Simulation summary

Calculations on C on Si's site next to interstitial Fe in diamond cubic Si [Fd-3m] (net spin 3 μB at charge +1 and 2 μB at charge 0, in a metastable form at charge 0) with HISS + one-dimensional multiphonon theory with HSE06 coupling (remark: the pair isn't bound at some charges; from an extrapolated curve; near or past the s-wave limit, so it only shows fast capture; depends on where the coupling is taken; such values missed their lab check badly, and real capture can be far faster) yield an electron capture cross section by direct multiphonon emission at room temperature for the defect in charge state +1 of 7.2e-13 cm².
Calculations on the vacancy–H complex (V_Si–H_i) in 4H-SiC [P6_3mc, hexagonal] (hexagonal Si site, spin moment 1 μB in charge state 0 and 2 μB in charge state -1) with DD-r²SCAN + one-dimensional multiphonon theory with HSE06 coupling (remark: may be a broken-symmetry spin state; the spin is unsure; other routes probably dominate; such values missed their lab check badly, and real capture can be far faster) yield a direct multiphonon hole capture cross-section at room temperature, charge state -1 of 5.3e-22 cm².
Calculations on Pt substituting for Al (Pt_Al) in AlN (spin-polarized, total moment 2 μB at charge state +1 and 3 μB at charge state 0) with HISS + one-dimensional multiphonon theory with HSE06 coupling (remark: from an extrapolated curve; depends on where the coupling is taken; such values missed their lab check badly, and real capture can be far faster) yield a direct multiphonon hole capture cross-section at room temperature, charge state 0 of 6.7e-18 cm².
With HISS + one-dimensional multiphonon theory with HSE06 coupling, we obtain for F on O's site next to In on Hf's site in monoclinic HfO2 [P21/c] (on the O site with 3 Hf neighbours at a mean 2.08 Å, net spin 1 μB at charge +1 and 0 μB at charge 0) (remark: the host also self-traps holes; from an extrapolated curve; near or past the s-wave limit, so it only shows fast capture; such values missed their lab check badly, and real capture can be far faster) a direct multiphonon hole capture cross-section at room temperature, charge state 0 of 1.6e-14 cm².